DFT results

PBE gives a (010)-oriented TiZr3N2 surface [Amm2, #38] (3.8 Å thin film) a specific surface energy of 2.11 J m-2.
PBEsol predicts that a (11-20)-oriented GaInTe2 surface [R-3m, #166] (8.4 Å thin film) has a specific surface energy of 0.31 J m-2.
MACE-MPA-0 (machine-learned potential) predicts that the (11-20) surface of Ta2Nb2C3 [R3m] (7.8 Å film) has a specific surface energy of 2.79 J m-2.
PET-OMat-S (machine-learned potential) gives a (11-20)-oriented PtNi surface [R-3m, #166] (6.7 Å thin film) a specific surface energy of 2.26 J m-2.
PET-OMat-S (machine-learned potential) predicts that a (11-20)-oriented Al4CoRu surface [R-3m, #166] (4.1 Å thin film) has a specific surface energy of 1.38 J m-2.
PBEsol gives a (11-20)-oriented CuPt-ordered GaInP2 surface [R3m, #160] (6.1 Å thin film) (remark: doubtful: it includes the strain energy of another functional's geometry) a specific surface energy of 0.78 J m-2.
MACE-MPA-0 (machine-learned potential) predicts that a (10-10)-oriented In5AlN6 surface [P31m, #157] (5.3 Å thin film) has a specific surface energy of 1.47 J m-2.
optB88-vdW predicts that a (10-10)-oriented ZrHf2CN2 surface [P-3m1, #164] (8.4 Å thin film) (remark: doubtful: it includes the strain energy of another functional's geometry) has a specific surface energy of 3.06 J m-2.
PBEsol gives a (101)-oriented CuAl2-type In2Ag surface (4.5 Å thin film) (remark: doubtful: it includes the strain energy of another functional's geometry) a specific surface energy of 0.74 J m-2.
SevenNet-l3i5+D3(BJ) (machine-learned potential) gives a (11-20) slab of zinc silicon nitride (ZnSiN2) [R3m, #160] (7.6 Å thin film) a specific surface energy of 1.55 J m-2.
SevenNet-l3i5 (machine-learned potential) predicts that a (0001) slab of karelianite (divanadium trioxide) (4.7 Å thin film) has a specific surface energy of 1.20 J m-2.
PBEsol predicts that the (001) surface of rock-salt AlAs [Fm-3m] (10.5 Å film) has a specific surface energy of 0.47 J m-2.